1. monoclinic CdMg3Te6Zn2 [Cm, monoclinic]: r2SCAN+rVV10 computed largest gap near E_F 1.982 eV, computed highest occupied to lowest unoccupied eigenvalue gap 1.982 eV